Calculated properties

When CrGa in I-4m2 is calculated with PBEsol+DMFT, the largest persistent d-electron local moment in the paramagnet is 2.824 Bohr magnetons and the maximum short-time (τ = 0) d-shell moment is 3.276 Bohr magnetons.
We ran PBEsol+DMFT on FeRh4ZnPb2 in P4/mmm and found that its largest persistent d-electron local moment in the paramagnet is 2.939 Bohr magnetons and its maximum short-time (τ = 0) d-shell moment is 3.058 Bohr magnetons.
We ran PBEsol+DMFT on Mn<sub>2</sub>O<sub>3</sub> in Ia-3 and found that its largest persistent d-electron local moment in the paramagnet is 3.922 Bohr magnetons and its maximum short-time (τ = 0) d-shell moment is 4.000 Bohr magnetons.
We ran PBEsol+DMFT on Ni12AlP3 in P4/mmm and found that its largest persistent d-electron local moment in the paramagnet is 0.084 Bohr magnetons, its maximum short-time (τ = 0) d-shell moment is 1.015 Bohr magnetons and its quasiparticle mass renormalisation is 1.434.
We ran PBEsol+DMFT on CoPd<sub>4</sub>In in Cmmm and found that its largest persistent d-electron local moment in the paramagnet is 1.905 Bohr magnetons and its maximum short-time (τ = 0) d-shell moment is 1.987 Bohr magnetons.
We ran PBEsol+DMFT on MnCr in P4/nmm and found that its largest persistent d-electron local moment in the paramagnet is 0.513 Bohr magnetons, its maximum short-time (τ = 0) d-shell moment is 2.042 Bohr magnetons and its quasiparticle mass renormalisation is 1.494.
We ran PBEsol+DMFT on BaPdS<sub>2</sub> in Cmcm and found that its largest persistent d-electron local moment in the paramagnet is 0.000 Bohr magnetons and its maximum short-time (τ = 0) d-shell moment is 0.789 Bohr magnetons.
We ran PBEsol+DMFT on Ta<sub>5</sub>Mn<sub>4</sub>Ni in P4/mmm and found that its largest persistent d-electron local moment in the paramagnet is 0.178 Bohr magnetons, its maximum short-time (τ = 0) d-shell moment is 1.756 Bohr magnetons and its quasiparticle mass renormalisation is 1.235.